Calculations on TaMoFe4 (F-43m, No. 216) with r2SCAN yield a density of electronic states g(E) within roughly 0.4 eV on either side of the Fermi level of 0.764 states/eV per atom, a spin polarization P close to the Fermi level of 9.96 % and a max. atomic spin moment ms of 2.472 Bohr magnetons.

Calculations on a neutral Pt vacancy (site 2 of 3) in La2Pt4AlGe3 (P-4m2) (30-atom cell) with PBEsol yield a density of electronic states g(E) within roughly 0.4 eV on either side of the Fermi level of 0.556 states/eV per atom.

Calculations on the (100) surface of Rb2VCl3F (Immm) (4.2 Å film) with r²SCAN+D3(BJ)-ATM (remark: not the ground state) yield an E_vac − E_VBM of 3.32 eV.

Calculations on Ir4BiAs3S4 (R3) with PET-OMAD-S (machine-learned potential) yield a polycrystalline transverse sound velocity of 2.957 km/s and an elastic Debye temperature θD of 380.5 K.

Calculations on Hf2Cu3Ga (Fmmm, No. 69) with r²SCAN+SOC (remark: doubtful: it includes the strain energy of another functional's geometry) yield a ΔHf of -0.25 eV per atom.

Calculations on a hexagonal niobium disilicide(0001) slab (6.6 Å slab) with MACE-MPA-0 (machine-learned potential) yield an E_surf of 1.93 J m⁻².

With PET-MAD-S 1.6 (machine-learned potential), we obtain for Tl substituting for Al (15-fold site) in Fe3Al2Si3 (P-1) (1 in 8) a substitution energy E_sub of 2.86 eV.

With TM, we obtain for Si-site Al (AlSi) (next to 1 C) in Si6CGe5 (C222, No. 21) (1 of 12 replaced) (remark: doubtful: it includes the strain energy of another functional's geometry) a substitution energy E_sub of 0.15 eV.